Computed values

Al2PdIrTi2 (space group P-6m2) / DFT (r2SCAN) / colour CIELAB (L*): 80 / colour CIELAB (a*): 0.00 / colour CIELAB (b*): 3 / colour CIELAB (C*): 3
Pt4Ru5 (space group I4/mmm) / DFT (r2SCAN) / colour CIELAB (L*): 90 / colour CIELAB (a*): 0.00 / colour CIELAB (b*): 2 / colour CIELAB (C*): 2
NiSrAs (space group I41md) / DFT (r2SCAN) / colour CIELAB (L*): 73 / colour CIELAB (a*): 2 / colour CIELAB (b*): 14 / colour CIELAB (C*): 14
ZnPt3Sc3 (space group Cmcm) / DFT (r2SCAN) / colour CIELAB (L*): 77 / colour CIELAB (a*): 2 / colour CIELAB (b*): 11 / colour CIELAB (C*): 11
HfNb2Si2 (space group P4/mbm) / DFT (r2SCAN) / colour CIELAB (L*): 77 / colour CIELAB (a*): -1 / colour CIELAB (b*): 4 / colour CIELAB (C*): 4
Sn4Pd4Y3 (space group Immm) / DFT (r2SCAN) / colour CIELAB (L*): 76 / colour CIELAB (a*): 0.00 / colour CIELAB (b*): 9 / colour CIELAB (C*): 9
BiInTl (space group P-6m2) / r2SCAN+rVV10 / colour CIELAB (L*): 85 / colour CIELAB (a*): 1 / colour CIELAB (b*): -8 / colour CIELAB (C*): 8
AlZnCo2 (space group P4/mmm) / DFT (r2SCAN) / colour CIELAB (L*): 79 / colour CIELAB (a*): -1 / colour CIELAB (b*): 5 / colour CIELAB (C*): 5
NbS2 (niobium disulphide) (space group R-3m) / r2SCAN+rVV10 / colour CIELAB (L*): 64 / colour CIELAB (a*): 9 / colour CIELAB (b*): 24 / colour CIELAB (C*): 25
CoTeSe2 (space group C2/m) / DFT (r2SCAN) / colour CIELAB (L*): 78 / colour CIELAB (a*): -5 / colour CIELAB (b*): 4 / colour CIELAB (C*): 6
Al4Au6La (space group P-6m2) / DFT (r2SCAN) / colour CIELAB (L*): 82 / colour CIELAB (a*): 2 / colour CIELAB (b*): 5 / colour CIELAB (C*): 5
GaRhRuTa (space group I-4m2) / DFT (r2SCAN) / colour CIELAB (L*): 76 / colour CIELAB (a*): 0.00 / colour CIELAB (b*): -3 / colour CIELAB (C*): 3
Ir4La2Ge3Sb (space group P-4m2) / DFT (r2SCAN) / colour CIELAB (L*): 74 / colour CIELAB (a*): -2 / colour CIELAB (b*): 5 / colour CIELAB (C*): 5
Al5V4 (space group I4/mmm) / DFT (r2SCAN) / colour CIELAB (L*): 79 / colour CIELAB (a*): -2 / colour CIELAB (b*): 0.00 / colour CIELAB (C*): 2
Al4AuNi5 (space group P4/mmm) / DFT (r2SCAN) / colour CIELAB (L*): 75 / colour CIELAB (a*): 4 / colour CIELAB (b*): 5 / colour CIELAB (C*): 7
Cu2BaSi (space group Pmmn) / DFT (r2SCAN) / colour CIELAB (L*): 77 / colour CIELAB (a*): 0.00 / colour CIELAB (b*): 11 / colour CIELAB (C*): 11
La4AgZn3 (space group P4/mmm) / DFT (r2SCAN) / colour CIELAB (L*): 82 / colour CIELAB (a*): -2 / colour CIELAB (b*): 0.00 / colour CIELAB (C*): 2
CuZrHf (space group P4/mmm) / DFT (r2SCAN) / colour CIELAB (L*): 78 / colour CIELAB (a*): 3 / colour CIELAB (b*): -7 / colour CIELAB (C*): 7
SnAg2Pd5 (space group I4/mmm) / DFT (r2SCAN) / colour CIELAB (L*): 83 / colour CIELAB (a*): 0.00 / colour CIELAB (b*): 5 / colour CIELAB (C*): 5
LaPt3Au2 (space group P6/mmm) / DFT (r2SCAN) / colour CIELAB (L*): 81 / colour CIELAB (a*): 1 / colour CIELAB (b*): 6 / colour CIELAB (C*): 6
Zn4YCa2Si4 (space group Immm) / DFT (r2SCAN) / colour CIELAB (L*): 72 / colour CIELAB (a*): 1 / colour CIELAB (b*): -4 / colour CIELAB (C*): 4
SnPd3Sr3 (space group Cmcm) / DFT (r2SCAN) / colour CIELAB (L*): 75 / colour CIELAB (a*): 3 / colour CIELAB (b*): 3 / colour CIELAB (C*): 5
GaNb2Hf (space group Cmcm) / DFT (r2SCAN) / colour CIELAB (L*): 81 / colour CIELAB (a*): -2 / colour CIELAB (b*): 8 / colour CIELAB (C*): 8
Sn2AgLi2 (space group I41/amd) / DFT (r2SCAN) / colour CIELAB (L*): 65 / colour CIELAB (a*): 7 / colour CIELAB (b*): -11 / colour CIELAB (C*): 14
Pd4MoNb (space group Pmmm) / DFT (r2SCAN) / colour CIELAB (L*): 80 / colour CIELAB (a*): 2 / colour CIELAB (b*): -1 / colour CIELAB (C*): 2
TaVMo14 (space group Cmmm) / DFT (r2SCAN) / colour CIELAB (L*): 81 / colour CIELAB (a*): 0.00 / colour CIELAB (b*): 0.00 / colour CIELAB (C*): 0.00
Rh4CuGa5 (space group P4/mmm) / DFT (r2SCAN) / colour CIELAB (L*): 78 / colour CIELAB (a*): -3 / colour CIELAB (b*): 5 / colour CIELAB (C*): 6
Ga2La3Si4 (space group C2/m) / DFT (r2SCAN) / colour CIELAB (L*): 76 / colour CIELAB (a*): 1 / colour CIELAB (b*): 8 / colour CIELAB (C*): 8
PtGeSe (space group P21/c) / DFT (r2SCAN) / colour CIELAB (L*): 77 / colour CIELAB (a*): 0.00 / colour CIELAB (b*): 0.00 / colour CIELAB (C*): 0.00
Zn4ScSr (space group P6/mmm) / DFT (r2SCAN) / colour CIELAB (L*): 75 / colour CIELAB (a*): 4 / colour CIELAB (b*): 1 / colour CIELAB (C*): 5
Pd4Cu2Zn3 (space group P-3m1) / DFT (r2SCAN) / colour CIELAB (L*): 83 / colour CIELAB (a*): 1 / colour CIELAB (b*): 6 / colour CIELAB (C*): 6
Y6Ge2As3Se (space group C2/m) / DFT (r2SCAN) / colour CIELAB (L*): 63 / colour CIELAB (a*): 2 / colour CIELAB (b*): -2 / colour CIELAB (C*): 3